Calculations on the gas-phase ligand exchange Ru(EtCp)2 + Al(CH3)3 → Ru(EtCp)(CH3) + Al(EtCp)(CH3)2 with transition-state theory with Eckart tunneling on ωB97M-V//ωB97X-D3(BJ) (remark: not checked against measurements; in ωB97M-V at 300 °C it's limited by the products' separation, so only an upper bound) yield a log10 of the bimolecular rate constant in cm³/(molecule·s) at 100 °C (high-pressure limit) of -49.8, a log10 of the bimolecular rate constant in cm³/(molecule·s) at 200 °C (high-pressure limit) of -40.8, a log10 of the bimolecular rate constant in cm³/(molecule·s) at 300 °C (high-pressure limit) of -35.0 and a log10 of the bimolecular rate constant in cm³/(molecule·s) at 400 °C (high-pressure limit) of -31.6.
Calculations on the gas-phase ligand exchange Ir(MeCp)(chd) + Al(CH3)3 → Ir(CH3)(chd) + Al(MeCp)(CH3)2 (chd: 1,3-cyclohexadiene) with transition-state theory with Eckart tunneling on PBE0-D3(BJ)//ωB97X-D3(BJ) (remark: not checked against measurements; in ωB97M-V at 300 °C it's limited by the products' separation, so only an upper bound) yield a log10 of the bimolecular rate constant in cm³/(molecule·s) at 100 °C (high-pressure limit) of -33.2, a log10 of the bimolecular rate constant in cm³/(molecule·s) at 200 °C (high-pressure limit) of -28.0, a log10 of the bimolecular rate constant in cm³/(molecule·s) at 300 °C (high-pressure limit) of -24.6 and a log10 of the bimolecular rate constant in cm³/(molecule·s) at 400 °C (high-pressure limit) of -22.7.
With transition-state theory with Eckart tunneling on PBE0-D3(BJ)//ωB97X-D3(BJ) (ωB97X-V for some structures), we obtain for the gas-phase reaction Ru(cymene) + Si(OH)4 → RuH(OSi(OH)3)(cymene) (second reactant: a molecular model of a silanol, in a model with no Si-H; surface modeled: silica; cymene: p-cymene) (remark: not checked against measurements; another of the model's groups binds in the highest saddle, which may lie too low; needs a change of spin, so may be far slower; overstated, as the saddle lies below the reactants) a singlet-channel log₁₀[k∞(100 °C)/(cm³ molecule⁻¹ s⁻¹)] of -13.2, a singlet-channel log₁₀[k∞(200 °C)/(cm³ molecule⁻¹ s⁻¹)] of -14.0, a singlet-channel log₁₀[k∞(300 °C)/(cm³ molecule⁻¹ s⁻¹)] of -14.6 and a singlet-channel log₁₀[k∞(400 °C)/(cm³ molecule⁻¹ s⁻¹)] of -14.9.
With transition-state theory with Eckart tunneling on PBE0-D3(BJ)//ωB97X-D3(BJ), we obtain for the gas-phase silylation TiCl4 + Si2Cl6 → Ti(SiCl3)Cl3 + SiCl4 (remark: not checked against measurements) a log10 of the bimolecular rate constant in cm³/(molecule·s) at 100 °C (high-pressure limit) of -45.3, a log10 of the bimolecular rate constant in cm³/(molecule·s) at 200 °C (high-pressure limit) of -39.0, a log10 of the bimolecular rate constant in cm³/(molecule·s) at 300 °C (high-pressure limit) of -34.8 and a log10 of the bimolecular rate constant in cm³/(molecule·s) at 400 °C (high-pressure limit) of -31.8.